Simulation summary

GaZnIrNi (space group R-3m) by DFT-r2SCAN -> E_f -0.35 eV per atom